the first intermediate in the aqueous cleavage of the Si-O bond of SiF3-OSiH3 (a cluster model of SiO2) by HF with H3PO4, 3 further explicit waters, etchant at 1 mol/L, its parts already together, associative path; at this point: adduct
functional: ωB97M-V/SMD//B3LYP-D4
Wiberg bond order between the central Si and the leaving O: 0.67
charge of the central Si in Knizia's intrinsic atomic orbital scheme: 2.05 e
IAO atomic charge on the departing O atom: -1.00 e

amorphous InGaZnO4 of low density (5.24 g/cm³), O atom (bonded to 3 In; 2.15 Å from the defect) at interstitial H (charge +1; as a hydroxyl; nearest metals Zn at 2.5 Å, Zn at 2.6 Å, Zn at 2.6 Å, In at 2.7 Å and In at 3.2 Å)
functional: HSE06 on r2SCAN geometries
remark: such values missed their lab check; a learned potential made the glass; includes a lasting rearrangement of the glass
¹⁷O quadrupole coupling C_Q (eQV_zz/h): 4.02 MHz

a-HfO2 (6.7 OH/nm²), methoxo(methyl)bis(methylcyclopentadienyl)hafnium adsorbed on a full inhibitor layer of bis(dimethylamino)dimethylsilane (bound by SiMe2(NMe2)2 + H* → SiC4H12N* + C2H7N; 1.7 per nm²), less one molecule per cell,, 10 Pa gas pressure, 1.19 nm² cell
functional: transition-state theory on r2SCAN+rVV10
remark: not checked against measurements; one patch of a glass that a learned potential made; with estimated vibrations
base-10 logarithm of the equilibrium fractional coverage of the intact adsorbate at 250 °C, without reactions: -2.3

the aqueous cleavage of the Si-N bond of Si(NH2)3-N(SiH3)2 (a cluster model of silicon nitride) by F⁻ with NH4⁺, 3 further explicit waters, etchant at 1 mol/L, its parts already together, associative path
functional: LC-ωPBE-D3(BJ)/SMD//B3LYP-D4
remark: this method missed its lab check; the change with temperature is unreliable; probably overstates the barrier, as another protonated group would leave first; ωB97M-V's Si-N barriers are far below those from measured etch rates
log10 k (Eyring, per bond, k in s⁻¹, 80 °C, 1 M preassociated etchant): 1.3

wurtzite AlN with Mg on 16.7% of the cation sites and Ta on 8.33% of the cation sites, stress-free, one quasi-random Al36Mg8Ta4N48 cell, uniform polarization reversal through the layered hexagonal structure
functional: PBEsol
remark: not checked against measurements
switching barrier E_b: 107.9 meV per formula unit
end-point energy difference of the switching path (final minus initial) at fixed dopant arrangement: 6.4 meV per formula unit
½ΔP on switching, c-axis component: 126.1 μC cm⁻²

wurtzite AlN with Er on 25% of the cation sites, stress-free, one quasi-random Al36Er12N48 cell, single domain
functional: HSE06
remark: not checked against measurements
stiffness matrix element C11: 294 GPa
stiffness matrix element C12: 134 GPa
stiffness matrix element C13: 120 GPa
stiffness matrix element C33: 262 GPa
stiffness matrix element C44: 91 GPa

a-InGaO (In:Ga = 3:1), In atom (neighbours O at 2.10, 2.13, 2.16, 2.26, 2.27 and 2.29 Å; nearest metal In at 3.13 Å; 4.31 Å from the defect) at an O vacancy (charge +1; the missing O was bonded to 1 In and 2 Ga; nearest metals Ga at 1.7 Å, In at 2.1 Å, Ga at 2.1 Å, Ga at 3.2 Å and In at 3.2 Å)
functional: r2SCAN
remark: a learned potential made the glass; this form is never the stable one in HSE06
atomic s spin population ρ_s in the PAW sphere: 0.003 electrons
spin-up minus spin-down p occupancy of the atom's PAW sphere: 0.002 electrons
local d spin magnetization in the PAW sphere: 0.001 electrons

the reaction Al(N(CH3)2)3* + RuCl2(CO)3* → Al(N(CH3)2)3Cl* + RuCl(CO)3* on Al-terminated RuAl(100)
functional: rev-vdW-DF2
remark: close to its periodic image, so may depend on the cell's size; further bonds break past the saddle
Ru-Cl bond length in the transition state (breaking bond): 3.13 Å
transition-state Al–Cl distance for the bond being formed: 3.80 Å
magnitude of the imaginary frequency at the transition state in the rigid-slab approximation: 33 cm-1
q_ads(TS), net Bader charge: -3.08 e
zero-point energy contribution to the forward activation barrier: 0.00 eV

Si(001)/SiO2/HfO2 structure with aluminum incorporated in the gate dielectric, O atom (bonded to 2 Si at 1.60 to 1.66 Å with an angle of 165°; 1.3 Å into the amorphous SiO2 from the Si/SiO2 interface at the channel's lower face) in a stack
functional: r2SCAN ΔSCF on HSE06 geometries
remark: atoms' shifts narrowly missed their lab check; one small model of the interface
ΔE_B(O 1s) relative to the average inside the amorphous SiO2 on the upper channel face: 0.16 eV

pseudomorphic Pd film on the bare cubic TaN(100) surface
functional: rev-vdW-DF2
remark: the same calculation in r2SCAN+rVV10 missed its lab check on wetting; depends on the slab's thickness, as the crystal is unstable; includes a change of the substrate itself; a soft, vacancy-free slab, unlike the real crystal; the slab's layers can slide, which moves energies by 0.2 eV
per-atom energy of deposited monolayer 1 relative to the unstrained bulk metal (negative if the film wets the substrate): 0.12 eV
change in surface energy on adding the first monolayer, relative to the bulk metal: 0.19 J/m2
first-layer binding energy per atom with respect to isolated gas-phase atoms (positive if bound): 3.91 eV

amorphous In2O3, O atom (bonded to 3 In; 3.07 Å from the defect) at an O vacancy holding two H (charge 0; as two H on metals; the missing O was bonded to 4 In; nearest metals In at 2.0 Å, In at 2.2 Å, In at 2.3 Å, In at 2.6 Å and In at 3.7 Å)
functional: r2SCAN
remark: not checked against measurements; a learned potential made the glass; with the core hole its sign may differ
O 1s BE shift (initial state only) vs. mean O BE of the defect-free film: -0.06 eV
O 1s binding energy shift in the initial-state approximation, relative to the same atom without the defect: 0.20 eV

zinc-blende ZnSe in F-43m, interstitial H, charge +1, C3v symmetry, local vibrational mode: the 2nd highest of 2, a bend or wag of H across its bond to Se, 2-fold degenerate
functional: r2SCAN
vibrational frequency in the harmonic approximation: 358 cm-1
harmonic wavenumber for a supercell of 64 lattice sites with single-k-point sampling: 374 cm-1

amorphous multicomponent oxide with In, Ga and Zn cations in a mole ratio of 1:4:1, H atom (neighbours Ga at 1.56 Å (which has 4 O); nearest O at 2.45 and 2.48 Å) at an O vacancy holding one H (charge -1; as H on metal; the missing O was bonded to 3 Ga; nearest metals Ga at 1.5 Å, Ga at 1.6 Å, Ga at 2.1 Å, Ga at 2.7 Å and Ga at 3.4 Å)
functional: r2SCAN
remark: such values missed their lab check, which had only other elements; a learned potential made the glass; metals trap two of the electrons, and in HSE06 such forms are almost never as stable as charge +1
nuclear quadrupole coupling constant C_Q of ²H: 0.073 MHz
quadrupolar asymmetry: 0.11

aqueous cleavage of the Si-Si bond of SiH(OH)-SiH2 in the ring SiH(OH)(SiH2)4 (a cluster model of amorphous silicon) by F⁻, explicit solvation by 3 further H2O, 1 mol dm⁻³ etchant, by an associative mechanism
functional: PBE0-D3(BJ)/SMD//B3LYP-D4
remark: this method missed its lab check
Gibbs free energy of association of the separated reactants into the reactant complex at 25 °C: 24.0 kJ mol⁻¹
Gibbs free energy of the first transition state (Si-F bond formation) relative to the separated reactants at 25 °C: 38.2 kJ mol⁻¹
relative free energy ΔG of the adduct IM1 at 25 °C (separated reactants taken as zero): 37.3 kJ mol⁻¹
ΔG(TS2, Si–Si cleavage) vs. separated reactants at 25 °C: 43.6 kJ mol⁻¹
Gibbs free energy change at 25 °C from the separated reactants to the second intermediate, with the bond broken and a new group bonded to the central atom: 34.5 kJ mol⁻¹
ΔG(TS3, H transfer) vs. separated reactants at 25 °C: 32.8 kJ mol⁻¹

amorphous In-Zn oxide (In:Zn = 1:5), O atom (bonded to 1 In and 3 Zn; 3.06 Å from the defect) at interstitial H (charge +1; as a hydroxyl; nearest metals Zn at 2.5 Å, Zn at 2.5 Å, Zn at 2.6 Å, Zn at 2.7 Å and Zn at 2.8 Å)
functional: HSE06 on r2SCAN geometries
remark: such values missed their lab check; a learned potential made the glass; includes a lasting rearrangement of the glass; the sign means little, as η is near 1
¹⁷O quadrupole coupling C_Q (eQV_zz/h): 3.25 MHz

fluorinated wurtzite ZnO(10-10), with 11.9 F per nm², ligand transfer F* + HCl → Cl* + HF, which hands Cl to a top Zn atom (originally bonded to 4 F and 1 O), 1.34 nm² cell
functional: ωB97M-V//r2SCAN+rVV10
remark: r2SCAN+rVV10 missed its lab check on barriers; the surface is metastable, as it has a lower form
activation energy from the adsorbed state: 0.17 eV
E_TS − E_separated reactants: -0.18 eV
E_TS − E_products(ads): 0.27 eV

gaseous Hf(iBu)(OMe)3
functional: PBE0-D3(BJ)
permanent dipole moment: 1.66 D
ε_HOMO: -6.62 eV
calculated ε_LUMO − ε_HOMO: 6.31 eV
ZPE: 641.3 kJ mol⁻¹
standard molar entropy S°_m(298 K): 591 J/(mol K)
harmonic ν̃ of the most intense IR band: 1224 cm-1

tetragonal (P42/nmc) HfO2 with Sc on 6.25% of the cation sites and compensating vacancies on 1.56% of the O sites, clamped to the polar phase's (111) plane at -1% biaxial strain, in its own lowest orientation, one quasi-random Hf30Sc2O63 cell
functional: r2SCAN
remark: not checked against measurements; the tetragonal cell is distorted, and is tetragonal only on average
calculated E_g (counting any defect levels): 4.7 eV

wurtzite AlN doped with 20.8% Sc on the cation sites, stress-free, Al38Sc10N48 SQS supercell, one configuration, monodomain
functional: PBEsol
piezoelectric tensor element e33: 2.16 C/m²
piezoelectric tensor element e31: -0.72 C/m²
piezoelectric tensor element e15: -0.30 C/m²
e31,eff of a substrate-clamped thin film: -1.81 C/m²

bond scission of adsorbed CHC(O)O that gives CC(O)O* and H* on iridium (211)
functional: RPBE//rev-vdW-DF2
remark: not checked against measurements
surface reaction energy ΔE, each adsorbate in its own cell: -0.62 eV

peroxy linkage formed by self-trapped holes (charge state +2) in an amorphous oxide of In and Zn in the atomic ratio 2:1, on atoms within a few Å of an O site at the top of the valence band, originally bonded to Zn at 1.89 Å, In at 2.05 Å, Zn at 2.10 Å, In at 2.19 Å
functional: HSE06 (relaxed in HSE06)
remark: a learned potential made the glass; not checked against measurements, and a related check on crystals missed; one site in one model; includes a lasting rearrangement of the glass
(2+/0) CTL below the CBM: 1.20 eV
(2+/+) CTL below the CBM: 0.85 eV
(2+/0) CTL above the VBM: 0.86 eV
(2+/+) CTL above the VBM: 1.20 eV

ZrCl4 adsorbed on Si-terminated ZrSi2(021) (axes c < a < b)
functional: detailed balance with unit sticking on r2SCAN+rVV10//rev-vdW-DF2
remark: the same calculation in rev-vdW-DF2 missed its lab check on binding energies
log10 k_des (s⁻¹) at 200 °C: 1.0
log10 k_des (s⁻¹) at 300 °C: 3.8
log10 k_des (s⁻¹) at 400 °C: 5.8

SiCl2N(CH3)2(ads) → SiClN(CH3)2(ads) + Cl(ads) on NiSi(111) with mixed Ni/Si termination
functional: harmonic transition-state theory on r2SCAN+rVV10//rev-vdW-DF2
remark: the same calculation in rev-vdW-DF2 missed its lab check on barriers; the surface itself rearranges
log10 of the reverse rate constant in s⁻¹ at 300 °C, per site at unit coverages: -1.2

intermediate for Si-O bond breaking in SiO2 wet etching by aqueous F⁻ (cluster model Si(OH)3-OSiH3), 3 further explicit waters, etchant at 1 mol/L, associative path; at this point: adduct
functional: ωB97M-V/SMD//B3LYP-D4
Wiberg bond order between the central Si and the leaving O: 0.54
charge of the central Si in Knizia's intrinsic atomic orbital scheme: 1.90 e
IAO atomic charge on the departing O atom: -1.02 e
bond order (Wiberg) of the new Si–F linkage: 0.46